DFT results

α-cristobalite SiO2(101) with 4.9 Si-CH3 per nm², recoil ejection of CH3 from the surface, COM kick to CH3 along the outward normal, E_recoil = 4.817 eV, 1 C-Si bond to slab, group's C at depth 0.70 Å from topmost atom, A_cell = 1.63 nm², T = 0 K, one run by r2SCAN molecular dynamics -> force on CH3 at 6.97 fs (positive back toward the surface) 3.50 eV/Å, force on CH3 at 16.66 fs (positive back toward the surface) 2.88 eV/Å, force on CH3 at 28.66 fs (positive back toward the surface) 1.32 eV/Å, force on CH3 at 48.16 fs (positive back toward the surface) 0.53 eV/Å